Within LDA, tetrataenite (FeNi) (remark: doubtful: it includes the strain energy of another functional's geometry) is found to have an energy of mixing from Ni and Fe in the Fm-3m structure of -97.50 meV/atom.